{"compound": "germanium (100) surface, 2×1 dimer reconstruction, with one hydrogen atom on each dimer atom", "system": "Si2H6 adsorbed, surface cell area 1.28 nm²", "method": "r2SCAN+rVV10", "shortest silicon–hydrogen distance, from the molecule to the surface [Å]": 2.84}